Simulation summary

Crystal & Symmetry & Case & Method & Result \\
\hline
InY$_{2}$ & P6$_{3}$/mmc, #194 & +1.2% uniaxial deformation along [1$\bar{1}$00] & vdW-DF3-opt2 & density of states within about 0.2 eV of the Fermi energy 1.427 states/eV per atom \\
Nb$_{4}$N$_{5}$ & I4/m, #87 & - & r2SCAN+SOC & density of states within about 0.2 eV of the Fermi energy 0.203 states/eV per atom \\
Co$_{4}$CuFeSc$_{2}$C$_{2}$ & I4/mmm, #139 & at 4 GPa & HSE06 & density of states within about 0.2 eV of the Fermi energy 0.375 states/eV per atom \\
MoNb$_{2}$S$_{5}$Se & Cm, #8 & - & rVV10 & density of states within about 0.2 eV of the Fermi energy 0.388 states/eV per atom; Voigt–Reuss–Hill shear modulus 29.63 GPa; E$_{VRH}$ 74.76 GPa; ν$_{VRH}$ 0.262 \\
AlCoIrTi & F$\bar{4}$3m, #216 & - & LDA & density of states within about 0.2 eV of the Fermi energy 0.629 states/eV per atom; average v$_{F}$ 2.739 10⁵ m/s; spin polarization near the Fermi level 9.69 %; largest local magnetic moment (spin contribution) 0.711 μB \\
BaIrRhO6 & P312 & -0.5% uniaxial strain along [0001] & MN15-L & density of states within about 0.2 eV of the Fermi energy 0.339 states/eV per atom \\
VNb$_{2}$TaN$_{4}$ & Pmm2, #25 & - & r2SCAN+SOC & density of states within about 0.2 eV of the Fermi energy 0.068 states/eV per atom \\
Mo4GeSn3 & P-6m2 & - & r2SCAN+rVV10 & density of states within about 0.2 eV of the Fermi energy 0.620 states/eV per atom \\
Mn$_{2}$Sc$_{3}$Mg & P4/mmm, #123 & at the lattice parameters of MgSc$_{3}$Ru$_{2}$ & r2SCAN & density of states within about 0.2 eV of the Fermi energy 1.130 states/eV per atom; spin polarization near the Fermi level -40.97 %; largest local magnetic moment (spin contribution) 3.690 μB \\
Sn$_{2}$Ni$_{5}$Ru & I4/mmm, #139 & - & LDA & density of states within about 0.2 eV of the Fermi energy 1.338 states/eV per atom; largest local magnetic moment (spin contribution) 0.000 μB \\
GaP & I4mm & - & r2SCAN & density of states within about 0.2 eV of the Fermi energy 0.343 states/eV per atom; average v$_{F}$ 8.458 10⁵ m/s \\
CaScCu2Pb2 & P-3m1 & +1.5% biaxial strain in the (0001) plane & vdW-DF3-opt2 & density of states within about 0.2 eV of the Fermi energy 0.499 states/eV per atom; average of the two in-plane principal stresses (tension taken as positive) 0.807 GPa \\
NbHfC$_{2}$ & P$\bar{6}$m2, #187 & - & HISS & density of states within about 0.2 eV of the Fermi energy 0.212 states/eV per atom; average v$_{F}$ 7.707 10⁵ m/s \\
Pt$_{2}$PdSb$_{2}$ & R$\bar{3}$m, #166 & +2% uniaxial deformation along [1$\bar{1}$00] & r2SCAN+SOC & density of states within about 0.2 eV of the Fermi energy 0.367 states/eV per atom \\
Zn$_{2}$ZrLaSb$_{2}$ & P$\bar{3}$m1, #164 & - & HSE06 & density of states within about 0.2 eV of the Fermi energy 0.547 states/eV per atom \\
CrTi$_{2}$ & Cmcm, #63 & - & WC & density of states within about 0.2 eV of the Fermi energy 1.423 states/eV per atom \\